First-principles data

Crystal	Space group	Case	Theory	Result
HfZrCSe	P-6m2	-	GGA-PBEsol	bulk modulus 170 GPa
BaSrCa2P2O	I4mm	-0.5% uniaxial strain along [001]	DFT-LDA	atomic volume 23.2 A^3/atom